Simulation summary

We ran DFT-r2SCAN on a substitutional Sc impurity at the Hf site adjacent to a substitutional F impurity at the O site in hafnia (HfO2) (Pca21) and found that its metastable acceptor ionization energy (−/0) is 4.93 eV and its metastable (2−/−) thermodynamic transition level above the valence band edge is 4.72 eV.
When palladium dioxide (PdO2) (P63mc) is calculated with DFT-HSE06, the calculated band gap energy E_g of the free-standing monolayer is 3.17 eV.